In the lab, unstrained SnSrO3 (orthorhombic, Pnma) shows a density of 6.56 g/cm³ (powder, X-ray density). According to HSE06, SnSrO3 [Imma] (+2.4% uniaxial strain along [010]) has a cell length a of 5.692 Å, a cell length b of 8.244 Å, a cell parameter along the c axis of 5.719 Å, a ρ of 6.295 g cm⁻³, a ⟨dNN⟩ of 2.149 Å and a minimum first-shell distance around Sn of 2.044 Å.